Computed values

a regular Al-O bond near the interface of Al2O3 on As-terminated In0.5Ga0.5As(001), 1.0 Å into the amorphous Al2O3 from interface 1, the upper As-terminated (001) face of In0.5Ga0.5As against Al2O3, total charge 0, reaction: Al-O + NH3 → Al-NH2 + H-O
functional: r2SCAN+rVV10 + transition-state theory with a kT/h prefactor
remark: one path at one site in one model; the bonds that change differ from those named; an end point may not be fully relaxed; the products have a lower arrangement; not checked against measurements
log10 of the ZPE-corrected reverse rate constant in s⁻¹ at 125 °C: 8.8
log10 of the ZPE-corrected reverse rate constant in s⁻¹ at 400 °C: 10.7

•As(Ga2As) dangling bond near the Al2O3/GaAs(001) interface with As termination, 1.6 Å into the GaAs from interface 2, the lower As-terminated (001) face of GaAs against Al2O3, total charge 0, reaction: As-H + H2O → As-OH + H2
functional: HSE06 + transition-state theory with a kT/h prefactor
remark: one path at one site in one model; a route with other bond changes is lower; an end point may not be fully relaxed; more than one step, with one saddle converged; a lower spin state wasn't relaxed; not checked against measurements
log10 of the ZPE-corrected reverse rate constant in s⁻¹ at 125 °C: -13.4
log10 of the ZPE-corrected reverse rate constant in s⁻¹ at 400 °C: -2.4

C dangling bond (three Si back bonds) near the interface of SiO2 with the polar faces of 4H-SiC, 0.8 Å into the 4H-SiC from interface 2, the C face, (000-1), of 4H-SiC against SiO2, total charge +1, reaction: among the atoms of C-H + H in a bond of the channel, a step that breaks C-H and Si-H and forms C-H and C-Si
functional: r2SCAN + transition-state theory with a kT/h prefactor
remark: one path at one site in one model; a more direct path may be much lower; the products have a lower arrangement; the same calculation in HSE06 missed its lab check
log10 of the ZPE-corrected reverse rate constant in s⁻¹ at 125 °C: 4.2
log10 of the ZPE-corrected reverse rate constant in s⁻¹ at 400 °C: 8.0

a Ga dangling bond (backed by three As) near the interface of HfO2 on GaAs(110), 1.0 Å into the GaAs from interface 1, the upper (110) face of GaAs against HfO2, total charge 0, reaction: Ga• + H2O → Ga-OH + H
functional: r2SCAN + transition-state theory with a kT/h prefactor
remark: one path at one site in one model; the released atom ends up bonded, not free; may include a change elsewhere in the stack; not checked against measurements
log10 of the ZPE-corrected reverse rate constant in s⁻¹ at 125 °C: -1.1
log10 of the ZPE-corrected reverse rate constant in s⁻¹ at 400 °C: 4.9

a Ge dangling bond (backed by three Ge) near the interface of HfO2 on Ge(001), 0.7 Å into the Ge from interface 2, the lower (001) face of Ge against HfO2, total charge 0, reaction: Ge-H + HF → Ge-F + H2
functional: HSE06 + transition-state theory with a kT/h prefactor
remark: one path at one site in one model; an end point may not be fully relaxed; more than one step, with one saddle converged; HSE06 and r2SCAN have different tops; not checked against measurements
log10 of the ZPE-corrected reverse rate constant in s⁻¹ at 125 °C: 4.6
log10 of the ZPE-corrected reverse rate constant in s⁻¹ at 400 °C: 8.2

undercoordinated Si atom (two bonds to O, one to Si, one dangling) near the boundary between SiO2 and the (110) surface of Si0.75Ge0.25 strained to a Si substrate, 1.4 Å into the amorphous SiO2 from interface 1, total charge 0, reaction: Si• + H2S → Si-SH + H
functional: HSE06 + transition-state theory with a kT/h prefactor
remark: one path at one site in one model; the bonds that change differ from those named; the released atom ends up bonded, not free; an end point may not be fully relaxed; more than one step, with one saddle converged; not checked against measurements
log10 of the ZPE-corrected reverse rate constant in s⁻¹ at 125 °C: -5.2
log10 of the ZPE-corrected reverse rate constant in s⁻¹ at 400 °C: 2.4

near-interface Si dangling-bond defect backed by one Si and two O in SiO2 on Si(110), 1.4 Å into the amorphous SiO2 from interface 1, total charge 0, reaction: Si-F + H2O → Si-OH + HF
functional: HISS + transition-state theory with a kT/h prefactor
remark: one path at one site in one model; a route with other bond changes is lower; the products have a lower arrangement; not checked against measurements
log10 of the ZPE-corrected reverse rate constant in s⁻¹ at 125 °C: 2.7
log10 of the ZPE-corrected reverse rate constant in s⁻¹ at 400 °C: 7.1

an O vacancy near the interface of HfSiO4 on Si(001), 2.7 Å into the amorphous HfSiO4 from interface 1, the upper (001) face of Si against HfSiO4, total charge 0, reaction: the O vacancy + H2 → 2 H on its cations
functional: r2SCAN + transition-state theory with a kT/h prefactor
remark: one path at one site in one model; the end differs between HSE06 and r2SCAN; not checked against measurements
log10 of the ZPE-corrected reverse rate constant in s⁻¹ at 125 °C: 0.1
log10 of the ZPE-corrected reverse rate constant in s⁻¹ at 400 °C: 5.6

a regular Ge-Ge bond near the interface of nitrided GeO2 on Ge(001), 1.1 Å into the Ge from interface 2, total charge 0, reaction: among the atoms of Ge-Ge + NH3, a step that breaks Ge-N, Ge-Ge and N-H and forms Ge-H, Ge-H, Ge-O and Ge-N
functional: r2SCAN+rVV10 + transition-state theory with a kT/h prefactor
remark: one path at one site in one model; a more direct path may be much lower; an end point may not be fully relaxed; more than one step, with one saddle converged; not checked against measurements
log10 of the ZPE-corrected reverse rate constant in s⁻¹ at 125 °C: 2.0
log10 of the ZPE-corrected reverse rate constant in s⁻¹ at 400 °C: 6.7

a-Hf0.5Zr0.5O2/a-SiO2 interface with a nearby oxygen vacancy, 5.4 Å into the amorphous SiO2 from interface 1, total charge 0, reaction: Si-Si + H2 → Si-H + H-Si
functional: r2SCAN+rVV10 + transition-state theory with a kT/h prefactor
remark: one path at one site in one model; the products have a lower arrangement; not checked against measurements
log10 of the ZPE-corrected reverse rate constant in s⁻¹ at 125 °C: -7.2
log10 of the ZPE-corrected reverse rate constant in s⁻¹ at 400 °C: 1.3

•Si≡O3 defect near the interface of SiO2 on Si-strained Si0.5Ge0.5(001), 3.6 Å into the amorphous SiO2 from interface 2, total charge 0, reaction: Si-H + HCl → Si-Cl + H2
functional: RPBE + transition-state theory with a kT/h prefactor
remark: one path at one site in one model; the products have a lower arrangement; not checked against measurements
log10 of the ZPE-corrected reverse rate constant in s⁻¹ at 125 °C: -10.4
log10 of the ZPE-corrected reverse rate constant in s⁻¹ at 400 °C: -0.7

In DB (neighbors: 2 P, 1 O) near the Al2O3/InP(001) interface (In-terminated InP), 0.4 Å into the InP from interface 2, the lower cation-terminated (001) face of InP against Al2O3, total charge 0, reaction: In• + HCl → In-Cl + H
functional: HISS + transition-state theory with a kT/h prefactor
remark: one path at one site in one model; the dangling bond's spin starts on another atom; the released atom ends up bonded, not free; may include a change elsewhere in the stack; not checked against measurements
log10 of the ZPE-corrected reverse rate constant in s⁻¹ at 125 °C: -7.2
log10 of the ZPE-corrected reverse rate constant in s⁻¹ at 400 °C: 1.3

a Si dangling bond (backed by two Ge and one O) near the interface of HfO2/SiO2 on Si0.75Ge0.25(001) strained to Si, 0.4 Å into the Si0.75Ge0.25 from interface 4, the lower (001) face of Si0.75Ge0.25 against SiO2, total charge 0, reaction: Si-H + H2S → Si-SH + H2
functional: HISS + transition-state theory with a kT/h prefactor
remark: one path at one site in one model; more than one step, with one saddle converged; the products have a lower arrangement; not checked against measurements
log10 of the ZPE-corrected reverse rate constant in s⁻¹ at 125 °C: -1.5
log10 of the ZPE-corrected reverse rate constant in s⁻¹ at 400 °C: 4.6

In DB (neighbors: 2 P, 1 O) near the HfO2/InP(001) interface (In-terminated InP), 0.9 Å into the InP from interface 2, the lower cation-terminated (001) face of InP against HfO2, total charge 0, reaction: In-H → bare In + H in a nearby bond
functional: HISS + transition-state theory with a kT/h prefactor
remark: one path at one site in one model; the atom ends bonded to another, not bare; the bonds that change differ from those named; the products have a lower arrangement; not checked against measurements
log10 of the ZPE-corrected reverse rate constant in s⁻¹ at 125 °C: 2.6
log10 of the ZPE-corrected reverse rate constant in s⁻¹ at 400 °C: 7.1